Simulation summary

α-aluminum oxide (R-3c, no. 167), S_O, uncharged defects at 1E20/cm3, mean over crystal directions by HSE06 (partly with r2SCAN force constants) + T-matrix and Boltzmann transport (remark: the same calculation in r2SCAN missed its lab check) => 200 K lattice thermal conductivity 56.4 W/(m K), 400 K lattice thermal conductivity 22.9 W/(m K), 600 K lattice thermal conductivity 15.1 W/(m K)
indium gallium zinc oxide (R3m, no. 160), O vacancy, ordered model, O site with 1 Zn and 3 In neighbors, q = +2, defect density 1e20 cm⁻³, without phonon-carrier scattering, isotropic average by HSE06 (partly with r2SCAN force constants) + T-matrix and Boltzmann transport (remark: the same calculation in r2SCAN missed its lab check on dopants that give free carriers; the defect's scattering is probably a little low; the real, disordered material conducts heat much less well; a lower structure may have been missed; this charge state may not be the stable one) => 200 K lattice thermal conductivity 32.9 W/(m K), 400 K lattice thermal conductivity 15.2 W/(m K), 600 K lattice thermal conductivity 9.97 W/(m K)